Simulation summary

| formula | case | method | remark | result |
|---|---|---|---|---|
| H/Si₀.₅Ge₀.₅(100)-(2×1) with two H per dimer, one on each atom | O atom (in ClOS; bonded to S, and to Si of the surface) of reacted SOCl2 (split into ClOS (on Si) and Cl (on Ge)), coverage 0.82 per nm² | r2SCAN on r2SCAN+rVV10 geometries | one random arrangement of the alloy; other products may be lower | Bader effective charge of oxygen in the ground state -1.38 e; final-state partial charge on O from Bader analysis, including the charge of the core hole -0.83 e; Bader electrons gained by the adsorbate upon core-hole creation (overestimates the charge transfer) 0.24 |
| R3m-phase InGaZnO₄ doped on the Zn site at Y/(Y + Zn) = 25 at.% (3.1×10²¹ Y atoms/cm³) | crystal with Ga and Zn in separate layers, periodic array of neutral dopants, at the undoped r2SCAN lattice, no spin-orbit coupling | TASK on r2SCAN geometries | not checked against measurements | band velocity at the Fermi surface normalized to the undoped band's (corrected for the dopant array's band folding) 1.01; spectral weight of the unfolded band at the Fermi surface 94 %; Y band character at EF 2.4 %; band weight on replaced host atom (undoped, at FS) 1.9 % |